Computed values

OH-terminated α-cristobalite SiO2(101) with 4.9 single Si-OH groups per nm², band of the Si-O stretch of O bonded to Hf and Si (mixed with the Hf-O stretch of O bonded to Hf and Si; one mode per cell) at the reacting site before the step O-HfCl3* + H2Se → O-HfCl2(SeH)* + HCl (earlier: HfCl4 binds at O-H and loses Cl as HCl), slab model with a cell area of 1.6 nm²
functional: rev-vdW-DF2
remark: not checked against measurements
infrared intensity (per cell, field normal to the surface): 330 km/mol